First-principles data

compound  case  functional  remark  enthalpy relative to the separated reactants at 298 K [kJ/mol]
gas-phase pre-insertion complex of WBr5 and GeH2 leading to W(GeH2Br)Br4  spin multiplicity 2  ωB97M-V//ωB97X-D3(BJ)  not checked against measurements; strong spin-orbit coupling is left out  -124.4